First-principles data

According to r2SCAN, NaNiF3 in Pm-3m has a conduction-band effective mass of 2.27 m0. According to mBEEF, Al4CN2Se in I-42m has a conduction-band effective mass of 0.25 m0. At the BLYP level, AuRhO2 in R-3m (+5.4% shear strain between [1-100] and [0001]) (remark: doubtful) shows a conduction-band effective mass of 0.47 m0. According to rev-vdW-DF2, arsenic pentachloride in P63/mmc (using the SbCl5 cell parameters) has a conduction-band effective mass of 0.57 m0.